Calculated properties

K2Na2VMo3O12 in #9, (110)-oriented surface
functional: DFT-r2SCAN
remark: may be polar
surface formation energy: 0.57 J/m²